First-principles data

We ran DFT (r2SCAN) on cubic KPd4Sr (F-43m, #216) and found that its K-site V_zz is 0.00 ×10²¹ V/m², its Sr-site V_zz is 0.00 ×10²¹ V/m², its Pd-site V_zz is -9.11 ×10²¹ V/m², its η of the EFG at Pd is 0.00, its absolute value of the nuclear quadrupole coupling constant of palladium is 145 MHz and its highest nuclear quadrupole resonance frequency of palladium is 43.6 MHz.
When CaHfNi2 (P4/mmm) is calculated with DFT (r2SCAN), the absorption cross section per particle volume (C_abs/V) for a small sphere immersed in water, 400 to 700 nm is 25 μm²/μm³ and the absorption cross section per particle volume (C_abs/V) for a small sphere immersed in water, 700 to 1350 nm is 6.2 μm²/μm³.